Computed values

| crystal | space group | system | functional | result | experimental value |
|---|---|---|---|---|---|
| trigonal Hf₂TaS₄Se₂ | P-3m1, No. 164 | point defect Cl(S) (site 2 of 2), site fraction 1/16 | rVV10 | energy of substitution 0.00 eV | - |
| LaO | I-43m | - | HSEsol | calculated band-gap energy 0.00 eV | LaO (NaCl type, Fm-3m): band gap 0 eV (metallic, no gap) |